DFT results

## BeZnGe$_{2}$Bi$_{4}$ (I$\bar{4}$)
SevenNet-l3i5 (machine-learned potential) results
arithmetic mean of the Voigt and Reuss shear moduli: 8.38 GPa
E$_{VRH}$: 23.48 GPa
elastic tensor component C$_{11}$: 47.27 GPa
elastic tensor component C$_{12}$: 35.20 GPa
elastic tensor component C$_{13}$: 34.59 GPa
elastic tensor component C$_{33}$: 51.14 GPa

## YSbO$_{2}$F$_{2}$ (P$\bar{4}$m2)
TM results
electron effective mass m*: 0.44 m₀